Computed values

coherent rutile TiO₂/SnO₂ multilayer with periodic (110) stacking, repeating sequence of 1 then 3 cation planes, unstressed cell / r2SCAN+rVV10 (remark: not checked against measurements) / formation energy from 0.25 rutile TiO₂ and 0.75 rutile SnO₂ 60.2 meV per formula unit